{"compound": "SrAl2C2", "space_group": "Pnma", "method": "r²SCAN", "calculated direct band gap [eV]": 1.54}
{"compound": "BiPbTe4", "space_group": "P-3m1", "method": "HSE", "calculated direct band gap [eV]": 0.77}
{"compound": "Au5BrCl4", "space_group": "C2/m", "method": "HSE", "calculated direct band gap [eV]": 2.93}
{"compound": "Au3NaO2", "space_group": "Ibam", "method": "HSE", "calculated direct band gap [eV]": 1.77, "volumetric mass density [g cm⁻³]": 10.88, "energy relative to competing phases [meV atom⁻¹]": 144}